Si (silicon), substitutional Mn, net spin 2 μB at charge +1 and 3 μB at charge 0 by HSE06 (remark: may be a broken-symmetry spin state; such values missed their lab check) → reorganization energy in charge state +1, from the optimized geometry of charge state 0 0.11 eV, Huang–Rhys factor in charge state +1, starting from the geometry of charge state 0 5.6, ħΩ (charge +1, +1/0 configuration coordinate) 19 meV, reorganization energy in charge state 0, from the optimized geometry of charge state +1 0.10 eV, Huang–Rhys factor in charge state 0, starting from the geometry of charge state +1 5.6, ħΩ (charge 0, +1/0 configuration coordinate) 19 meV
first transition state for H<sub>3</sub>PO<sub>4</sub>-assisted hydrolysis of the Si–O bond in Si(OSiH<sub>3</sub>)<sub>2</sub>F-OSiH<sub>3</sub> (SiO<sub>2</sub> cluster model) in aqueous solution, 3 further explicit waters, etchant at 1 mol/L, associative path; at this point: Si-O forms by B3LYP-D4/C-PCM → Si–O_LG distance (LG: leaving group) 1.643 Å, imaginary frequency magnitude 86 1/cm, r(Si–O, forming) 2.246 Å, angle θ between the incipient bond and the bond to the leaving group (LG) 81 °
OH-terminated α-cristobalite SiO<sub>2</sub>(101) (single silanols, 4.9 OH/nm²), reaction O-[C3H9Si]* + Ru(EtCp)2 → O-Ru(EtCp)* + [C3H9Si]EtCp (Ru(EtCp)2 = bis(ethylcyclopentadienyl)ruthenium) at a full inhibitor layer of (dimethylamino)trimethylsilane (bound by SiMe3(NMe2) + H* → SiC3H9* + C2H7N; 2.5 per nm²), 1.63 nm² cell by r2SCAN+rVV10 (remark: not checked against measurements; from a constrained structure, not a true saddle) → TS energy relative to separated reactants 4.47 eV, activation barrier relative to the adsorbed state 5.10 eV
CaF2 (Fm-3m), interstitial F, in its lowest form at each charge by DD-r2SCAN (remark: not checked against measurements) → diagonal component of the isotropic elastic dipole tensor, P<sub>11</sub> = P<sub>22</sub> = P<sub>33</sub> (charge state -1, E<sub>F</sub> at VBM, positive for lattice expansion) 4.8 eV
alpha-Al2O3 (R-3c), C on Al's site, charge +3, C1 but nearly C3 symmetry, local vibrational mode: the 2nd highest of 3 by r2SCAN (remark: its lab check passed, but had no case like this) → ¹²C→¹³C isotope shift of the harmonic frequency for the defect's C atom -40.3 1/cm, harmonic isotopic shift on replacing ¹⁶O with ¹⁸O at a site 1.30 Å from the defect's C -10.3 1/cm
otherwise H-passivated Si(110) surface, reaction SiHCl3(g) → SiHCl2* + Cl* (dissociative adsorption; SiHCl2 goes to the Ge atom and Cl to the Si atom) at two bonded surface atoms (bare Si and bare Ge), 1.25 nm² cell by RPBE//r2SCAN+rVV10 (remark: r2SCAN+rVV10 missed its lab check on barriers) → E<sub>a</sub> from the adsorbed state 0.48 eV, transition state energy with respect to the isolated reactants 0.73 eV, ΔE‡_rev 1.67 eV, overall activation energy, largest rise from any state to a later one 0.73 eV
β-ZrF<sub>4</sub>(-111) slab, reaction Zr* + F* + CH4(g) → Zr(CH3)* + HF(g) at a top Zr atom (originally bonded to 6 F), 1.80 nm² cell by RPBE//r2SCAN+rVV10 (remark: not checked against measurements) → ΔE<sub>rxn</sub> for the ligand-uptake step 2.54 eV
amorphous Al<sub>2</sub>O<sub>3</sub> capped with amorphous ZrO<sub>2</sub>, O atom (bonded to 3 Al at 1.77 to 1.84 Å; 2.6 Å from the defect's centre; 3.8 Å into the amorphous Al2O3 from the interface) at an O vacancy (charge +2; 5.2 Å into the amorphous Al2O3 from the interface) in a stack by HSE06 ΔSCF (remark: atoms' shifts narrowly missed their lab check; one small model of the interface; includes a wider rearrangement of the stack; includes this model's interface dipole) → E<sub>B</sub> − ⟨E<sub>B</sub>⟩ for O 1s (average taken inside the amorphous ZrO<sub>2</sub> without the defect) 1.32 eV
bare copper(111), reaction MoO2Cl2 → MoO2Cl* + Cl* at a full inhibitor layer of ethanol (bound by EtOH → C2H5O* + ½ H2; 4.7 per nm²), 1.48 nm² cell, gas at 10 Pa by transition-state theory on r2SCAN+rVV10 (remark: not checked against measurements; with estimated vibrations) → lg(A/s⁻¹) for the forward reaction of the adsorbed reactant, T = 400 °C 13.2, lg(k/s⁻¹) for the reaction starting from the adsorbed state, 400 °C 11.7
AlAs (aluminum arsenide), Ca substituting for Al by DD-RSH-CAM → nearest-neighbour distance d<sub>NN</sub> of Ca (neighbour: As), charge +1 2.83 Å, off-center distance of the Ca dopant, charge state +1 1.05 Å, nearest-neighbour distance d<sub>NN</sub> of Ca (neighbour: As), charge 0 2.73 Å, off-center distance of the Ca dopant, charge state 0 0.63 Å, nearest-neighbour distance d<sub>NN</sub> of Ca (neighbour: As), charge -1 2.68 Å, off-center distance of the Ca dopant, charge state -1 0.14 Å
anatase (titanium dioxide), Mn interstitial by HSE06 (remark: a lower state may be missing; less sure for a partly filled d or f shell; the host's gap is unsure; this method missed its lab check) → (4+/3+) defect level above the top of the valence band 1.41 eV, (4+/3+) defect level below the bottom of the conduction band 2.27 eV
the reaction Ru(cymene)(tmm)* + O* → Ru(cymene)* + CH2C(CH2)CH2O* on Ru(0001), cymene: p-cymene, tmm: trimethylenemethane by harmonic transition-state theory on optB88-vdW//rev-vdW-DF2 (remark: the same calculation in rev-vdW-DF2 missed its lab check on barriers; the path may rise further; only an estimate, as no saddle converged) → log10 k<sub>fwd</sub> (s⁻¹ per site, unit coverages) at 200 °C 2.3, log10 k<sub>fwd</sub> (s⁻¹ per site, unit coverages) at 300 °C 4.3, log10 k<sub>fwd</sub> (s⁻¹ per site, unit coverages) at 400 °C 5.7, log10 of the reverse rate constant in s⁻¹ at 300 °C, per site at unit coverages -11.0